Simulation summary

formula	case	functional	remark	result
reaction Ti(N(CH3)2)2(NH3)* → Ti(HN(CH3)2)(N(CH3)2)(NH2)* on N/Ti-terminated TiN(100)	-	optB88-vdW//rev-vdW-DF2	the same calculation in rev-vdW-DF2 missed its lab check	forward activation barrier from the adsorbed reactant 0.99 eV
gas-phase dissociative electron attachment e⁻ + Ga(tBu) → Ga⁻ + tBu	-	PBE0-D3(BJ)//ωB97X-D3(BJ)	not checked against measurements; an atom's spin-orbit lowering may be too small	thermochemical threshold Eth(0 K) 1.70 eV
gaseous ClNO2	name: nitryl chloride	ωB97M-V without VV10//ωB97X-D3(BJ)	not checked against measurements	electronic contribution to the mean static polarizability 5.46 Å^3
amorphous indium gallium zinc oxide with an atomic ratio of In:Ga:Zn = 1:3:2	Ga atom (bonded to 4 O; 3.21 Å from the defect) at an O vacancy holding two H (charge +2; as one H on metal and a hydroxyl; the missing O was bonded to 2 Ga and 1 Zn; nearest metals Ga at 1.7 Å, Zn at 1.9 Å, Ga at 2.5 Å, Ga at 3.1 Å and In at 3.5 Å)	HSE06 on r2SCAN geometries	such values missed their lab check; a learned potential made the glass; the sign means little, as η is near 1	gallium-71 quadrupolar coupling C_Q -18.9 MHz
amorphous Ga-Zn oxide (Ga:Zn = 1:5)	O atom (bonded to 1 Ga and 2 Zn; 3.55 Å from the defect) at an O vacancy holding two H (charge 0; as two H on metals; the missing O was bonded to 2 Ga and 1 Zn; nearest metals Ga at 1.7 Å, Zn at 1.9 Å, Ga at 2.9 Å, Zn at 3.4 Å and Zn at 3.6 Å)	HSE06 on r2SCAN geometries	such values missed their lab check; a learned potential made the glass; includes a lasting rearrangement of the glass	¹⁷O NMR quadrupolar coupling parameter C_Q 4.41 MHz
aqueous cleavage of the Ge-H bond of GeH(GeH3)2-H (a cluster model of germanium) by HF with acetic acid	reactants plus 3 explicit H2O, preformed etchant complex conc. 1 M, direct non-adduct route	ωB97M-V/C-PCM//B3LYP-D4	this method missed its lab check; ωB97M-V's barriers for Ge and SiGe are far above those from measured etch rates	ΔG‡(25 °C, largest rise from reactants or any earlier minimum) 146.0 kJ/mol; log10 of the per-bond transition state theory rate in s⁻¹ at 25 °C with 1 M preformed etchant complex -12.8
RhCl(PF3)(a) → RhCl(a) + PF3(a) on Rh(111) precovered with 2.0 × 10¹⁴ CN/cm²	1.01 nm² of surface per periodic cell	harmonic transition-state theory on RPBE//rev-vdW-DF2	the barrier may be too high, as the path starts above the reactants' lowest state	lg(k_fwd/s⁻¹) at 200 °C -0.1; lg(k_fwd/s⁻¹) at 300 °C 2.2; lg(k_fwd/s⁻¹) at 400 °C 3.8; log10 of the site-normalized backward rate constant in s⁻¹ at unit coverages, 300 °C -2.1
an adlayer of EtCp on Si-terminated CoSi2(111)	1.49 nm² cell	r2SCAN+rVV10//rev-vdW-DF2	not checked against measurements; lies above a mixture of thinner and denser layers in rev-vdW-DF2	E_f per adsorbate at 3.4 nm⁻² (average, referenced to CH4(g) and H2(g)) 7.44 eV